Calculated properties

Within HSE06 on r2SCAN geometries, Au on Ga's site at the As core of the perfect 60° dislocation in GaAs [F-43m] (Burgers vector 1/2⟨110⟩, line along ⟨110⟩, glide plane (111), core structure: glide set, with a 5/7 ring and a single period, one defect per 16.0 Å of line) (remark: the same calculation in r2SCAN missed its lab check in Si) is found to have a binding energy to the dislocation (positive if they attract, Fermi level 0.17 eV above the valence band) of 2.07 eV and a binding energy to the dislocation (positive if they attract, Fermi level 1.08 eV above the valence band) of 0.78 eV. Si on In's site at the In core of the perfect 60° dislocation in InP [F-43m] (Burgers vector 1/2⟨110⟩, line along ⟨110⟩, glide plane (111), core structure: glide set, with a 5/7 ring and a single period, one defect per 16.7 Å of line) was studied in DFT (r2SCAN) (remark: this method missed its lab check in Si; includes the potential of a charged line, which depends on the cell), where its binding energy to the dislocation (positive if they attract, Fermi level 0.22 eV above the valence band) equals 0.62 eV and its binding energy to the dislocation (positive if they attract, Fermi level 0.89 eV above the valence band) equals 0.70 eV. Within dielectric-dependent r2SCAN hybrid on r2SCAN geometries, Pt substituting for Si at the 90° Shockley partial in Si [Fd-3m] (Burgers vector 1/6⟨112⟩, line along ⟨110⟩, glide plane (111), core structure: glide set, with the single-period reconstruction, one defect per 15.4 Å of line) (remark: the same calculation in r2SCAN missed its lab check) is found to have a binding energy to the dislocation (positive if they attract, charge 0) of 1.61 eV. Substitutional As on the Si site at the Si-core vacancy-type Frank partial in SiC [P6<sub>3</sub>mc] (4H polytype, Burgers vector 1/4[0001], line along ⟨11-20⟩, fault plane (0001), lowest core structure found, one defect per 12.3 Å of line) was studied in dielectric-dependent r2SCAN hybrid on r2SCAN geometries (remark: the same calculation in r2SCAN missed its lab check in Si), where its binding energy to the dislocation (positive if they attract, charge +1) equals 1.02 eV. Within HSE06 on r2SCAN geometries, interstitial lithium at an undissociated basal-plane screw dislocation in GaN [P6<sub>3</sub>mc] (Burgers vector 1/3⟨11-20⟩, line along ⟨11-20⟩, core structure: shuffle set, in the middle of a six-membered ring, one defect per 12.7 Å of line) (remark: the same calculation in r2SCAN missed its lab check in Si) is found to have a binding energy to the dislocation (positive if they attract, charge +1) of 0.18 eV.